DFT results

BaSrBiCl (P4/mmm), neutral Bi vacancy, 32-atom cell, from the pure elements / MACE-MPA-0 (machine-learned potential) / formation enthalpy: 2.25 eV
CP5Ti6 (P2/m, monoclinic), O at the P position (site 2 of 3), 20% O-doped / r2SCAN / density of states within about 0.4 eV of the Fermi energy: 0.542 states/eV per atom